Calculated properties

At the rev-vdW-DF2 level, trigonal Sn4SSeTe6 (space group P3m1) shows a DOS within ~0.4 eV of EF of 0.567 states/eV per atom.